Simulation summary

When TiTaGe2Si2 in No. 22 is calculated with optB88-vdW, the V/N is 15.7 Å³ per atom. We ran r2SCAN on LaPd3Ni2 in P6/mmm and found that its E_f is -0.44 eV/atom. We ran r2SCAN on perovskite potassium nickel trifluoride in No. 221 (-0.75% (001) biaxial strain) and found that its magnetic moment per atom is 0.00 μB/atom. We ran rev-vdW-DF2 on W2TiMoTe8 in No. 156 (ε = +1.6% along [1-100], all other strain components zero) and found that its electronic DOS in a window of about ±0.4 eV centered on the Fermi energy is 0.306 states/eV per atom, its ΔE vs. the undeformed cell is 1.935 meV per atom and its uniaxial stress σ (positive in tension) is 1.611 GPa.